DFT results

Ta6Al7 (R-3m) | MVS | mean density of states in a window of roughly ±0.4 eV centred on E_F: 0.542 states/eV per atom
intermetallic NbCo5PtAl (Amm2, no. 38) | DFT (PBEsol) | net magnetic moment μ: 0.53 μB/atom
Ni3AgAl4 (R3m), (11-20) surface, 4.1 Å film | DFT (PBEsol) (remark: doubtful: the cells may differ in a second way, such as a distortion that only some of them made, so their differences needn't come from the stated change) | net magnetic moment μ: 0.22 μB/atom
Ca2Ag3AuGe2S4Se4 (P2, no. 3) | r2SCAN meta-GGA | volume per atom: 24.3 A^3/atom
NpAsS (P4/nmm, no. 129), (100)-oriented surface, d_slab = 5.7 Å | optB86b-vdW+SOC | net magnetic moment μ: 1.03 μB/atom
Sn3Si5C2Ge6 (P1, no. 1), V_Si⁰ center (site 1 of 5), relative to the pure elements, supercell of 32 atoms | HSE06 hybrid DFT (remark: doubtful: it includes the strain energy of another functional's geometry) | energy of formation: 0.97 eV
intermetallic AuCu5Ga2 (I4/mmm, no. 139) | optPBE-vdW | mean density of states in a window of roughly ±0.4 eV centred on E_F: 0.300 states/eV per atom
Ga6P5Sb (P3m1, no. 156), V_Sb⁰ center, periodic cell with 48 atoms | DFT (PBEsol) (remark: doubtful) | total magnetic moment per cell: 0.099 μ_B | highest spin moment of any atom: 0.013 μ_B
hafnium zinc nitride (Hf3Zn3N) (Fd-3m, no. 227), Pt_Zn center (6-fold site), on 1 of 12 sublattice sites | SG4 (remark: doubtful: it includes the strain energy of another functional's geometry) | ΔE_sub: -1.59 eV
barium selenide (Ba2Se3) (Cmc21, no. 36), (010)-oriented surface, d_slab = 8.8 Å | HSE12 | computed lowest direct bandgap: 2.654 eV
zinc cadmium telluride (ZnCd2Te3) (Cmc21, no. 36) | HSE06 hybrid DFT | effective mass of electrons: 0.11 m0
zinc-blende CdS (F-43m) | HSE06 hybrid DFT | computed largest E_g near the Fermi energy: 2.109 eV | computed E_LUMO − E_HOMO: 2.109 eV [experiment: band gap = 2.4 eV (zincblende, 300 K, direct)]
B3PAsSb (Cm, no. 8) | DFT (PBEsol) | bulk modulus B: 135 GPa
intermetallic Ag12GaSn3 (P4/mmm, no. 123) | DFT (PBEsol) | mean density of states in a window of roughly ±0.4 eV centred on E_F: 0.297 states/eV per atom
Sb4P2TeS3 (Cm) | DFT-LDA (remark: doubtful: it includes the strain energy of another functional's geometry) | formation energy from the elements: -0.17 eV per atom
Hf2ZrTaFe8 (P3m1), neutral Hf vacancy (next to 12 Fe, 3 Hf and 1 Ta), 36-atom cell, from the pure elements | r2SCAN+rVV10 | energy of formation: 4.05 eV
Ag2ClBr (I-42d, no. 122), (110)-oriented surface, d_slab = 6.4 Å | TASK | E_vac − E_CBM: 3.59 eV
chromium tin sulfide (Cr4SnS8) (F-43m, no. 216), (110)-oriented surface, d_slab = 10.6 Å | HSE06 hybrid DFT | highest spin moment of any atom: 3.003 μ_B
cadmium zinc oxide (CdZn3O4) (Pmn21, no. 31), Mg_Cd center, on 1 of 4 sublattice sites | PET-OMat-S (machine-learned potential) | ΔE_sub: -3.23 eV
barium calcium manganese telluride (BaCaMnTe3) (Cmcm, no. 63), Mn_Te⁰ center (6-fold site), periodic cell with 36 atoms | HSE06 hybrid DFT (remark: not the ground state) | mean radial shift ⟨Δr⟩ of the defect's first neighbours (negative if inward): 0.036 Å | maximum host-atom displacement Δr_max: 0.165 Å
AlCl3 (R-3), neutral Cl vacancy, 32-atom cell | rVV10 | total magnetic moment per cell: 1 μ_B | highest spin moment of any atom: 0.116 μ_B
intermetallic Fe3Sn, (10-10) thin film, thickness ~9 Å, Pb replacing the outermost Sn atoms | HSE03 | net magnetic moment μ: 2.09 μB/atom
nickel silver fluoride (NiAgF2) (R-3m, no. 166) | AM05 | mean carrier speed at the Fermi energy: 2.213 10⁵ m/s | highest spin moment of any atom: 1.579 μ_B
molybdenum nitride (Mo3N2) (R-3m, no. 166), (10-11)-oriented surface, d_slab = 4.9 Å | HSE06 hybrid DFT | mean density of states in a window of roughly ±0.2 eV centred on E_F: 0.325 states/eV per atom
intermetallic Pd8ZnIn2, (110) thin film, approximately 12 Å thick, indexed in the unit cell of the ordered structure | HSE06 hybrid DFT | mean density of states in a window of roughly ±0.2 eV centred on E_F: 0.276 states/eV per atom
Zn5S2Te3 (I-4m2), Hg substituting for Zn (next to 4 S), 1 in 15 | r2SCAN+D3(BJ)-ATM | ΔE_sub: 1.28 eV
calcium platinum phosphide (Ca2PtP), (010) thin film, thickness: approx. 9 Å, indexing: ordered cell, substitution: Sr for outermost Ca | HSE06 hybrid DFT (remark: doubtful: this k-mesh is coarse for a metal) | electron work function: 2.69 eV
Au3Ag6In2, (001) film, about 10 Å thick (on the ordered crystal's own axes) | HISS (remark: doubtful) | mean density of states in a window of roughly ±0.2 eV centred on E_F: 0.246 states/eV per atom
vanadium tantalum niobium carbide (VTa2NbC4) (I-4m2, no. 119), neutral vanadium antisite on the Ta site (site 1 of 2), relative to the pure elements, supercell of 32 atoms | DFT (PBEsol) | energy of formation: 0.48 eV
intermetallic Ta3NbMn2 (P4/mmm, no. 123), (110)-oriented surface, d_slab = 8.7 Å | HSE06 hybrid DFT | mean density of states in a window of roughly ±0.2 eV centred on E_F: 0.699 states/eV per atom
WMo3S7Te (Pm), neutral Te interstitial, 24-atom cell | HSE06+D3(BJ) (remark: doubtful: the cells may differ in a second way, such as a distortion that only some of them made, so their differences needn't come from the stated change) | computed largest E_g near the Fermi energy: 0.654 eV | computed E_LUMO − E_HOMO: 0.654 eV
InAlP2 (I-42d), (110) surface, 8.0 Å film | WC (remark: doubtful: it includes the strain energy of another functional's geometry) | E_surf: 0.86 J m-2